Q: What does r2SCAN give for Mg₂TaN₃ (space group Cmc2₁)?
A: The static dielectric constant is 9.3.

Q: What does PBEsol give for shirokshinite (KNaMg₂Si₄O₁₀F₂)?
A: The static dielectric constant is 7.3.

Q: What does r2SCAN give for AlTaO₄ (space group C2/m)?
A: The static dielectric constant is 11.1.

Task: estimate the r²SCAN0 result for Mg(IO₃)₂·H₂O (space group P2₁/c).
Answer: static dielectric constant 6.6

Q: What does r²SCAN+rVV10 give for chalcopyrite AgAlS2 (space group I-42d)?
A: The static dielectric constant is 7.5.

Task: estimate the HSE06 result for Sr₅Ga₆O₁₄ (space group P2₁/c).
Answer: static dielectric constant 11.7

Q: What does r²SCAN0 give for Mg₂GeO₄ (space group Fd3̄m)?
A: The static dielectric constant is 7.6.

Task: estimate the r2SCAN result for scheelite-type AgTcO₄ (space group I4₁/a).
Answer: static dielectric constant 9.0

Task: estimate the r2SCAN result for SnSi₂O₆ (space group C2/c).
Answer: static dielectric constant 6.7

Task: estimate the r²SCAN0 result for La₂Hf₂O₇ pyrochlore.
Answer: static dielectric constant 24.1
Experimentally, La2Hf2O7 (pyrochlore, Fd-3m) has a static permittivity of 22 (298 K, approximate, 25 nm epitaxial film on Si(001), high frequency, C-V accumulation capacitance).

Q: What does PBE0 give for CsCl-type SrO?
A: The static dielectric constant is 57.7.
In the lab, SrO (cubic, Fm-3m) shows a static permittivity of 13.3.

Task: estimate the r²SCANh result for InGaS₃ (space group P6₁).
Answer: static dielectric constant 9.4

Q: What does HSEsol give for LiGaGe₂Se₆ (space group Cc)?
A: The static dielectric constant is 8.9.

Q: What does r²SCAN+U, with HSE06's ε∞ give for GdCuO₃ (space group R3̄c)?
A: The static dielectric constant is 37.9.

Task: estimate the r²SCAN0 result for SrZn₂O₃ (space group Cmc2₁).
Answer: static dielectric constant 8.8

Task: estimate the r²SCANh result for SrTi₂O₅ (space group Pnma).
Answer: static dielectric constant 17.7